Simulation summary

formula & symmetry & case & theory & remark & electron affinity (EA) [eV] & lab value \\
\hline
(100)-oriented orthorhombic Ga2AlNP2 surface & Imm2, No. 44 & 5.4 Å film & PW91 & - & 4.70 & - \\
hexagonal boron nitride & P-6m2, No. 187 & 2D form, 4 layers & vdW-DF-cx & doubtful & 1.71 & BN (cubic, F-43m): electron affinity = -0.3 eV \\
gallium(II) sulfide & - & neutral sulfur vacancy in a sheet, 36-atom cell & HSE06@PBE & - & 4.55 & - \\
(10-10)-oriented wurtzite magnesium oxide surface & P63mc, No. 186 & 8.6 Å film & PBEsol & - & 2.63 & MgO (Fm-3m): electron affinity = 1 eV \\
monoclinic ordered Hf0.5Ti0.5S2 & P2/m, No. 10 & 2D form, 2 layers & SCAN & - & 5.76 & - \\
GeSb2SeTe3 & R3m & sheet, 2 layers & r²SCAN+rVV10 & doubtful & 5.16 & - \\
(100)-oriented tetragonal ordered In0.2Ga0.8As surface & I-4, No. 82 & 13.7 Å film & LDA & - & 4.34 & - \\
(001)-oriented wolframite-type manganese tungstate surface & - & 7.5 Å film & PBE & - & 4.35 & - \\
(11-20)-oriented rhombohedral NaYAsBr surface & R3m, No. 160 & 12.4 Å film & LDA & - & 2.94 & - \\
wurtzite CdTe & P63mc & (11-20) surface, 6.9 Å film & r²SCAN & - & 3.49 & CdTe (zinc blende, F-43m): electron affinity = 4.28 eV (300 K) \\
(010)-oriented monoclinic ordered AlP0.5As0.5 surface & Cm, No. 8 & 17.9 Å film & PBE & - & 4.43 & - \\
(10-10)-oriented wurtzite aluminum phosphide surface & P63mc, No. 186 & 16.7 Å film & PBE & - & 3.85 & - \\
CaCdF4 & P4/mmm & (101) surface, 6.4 Å film & PBE & - & 3.79 & - \\
LaOBiSe2 & - & sheet & PBEsol+D3(BJ) & - & 4.52 & - \\
orthorhombic ordered Hf0.5Ti0.5NCl & Pmm2, No. 25 & 2D form, 1 layer & rev-vdW-DF2 & doubtful & 5.15 & - \\
(100)-oriented tetragonal Sr2HfSnO6 surface & I4/m, No. 87 & 11.3 Å film & RPBE & - & 2.64 & - \\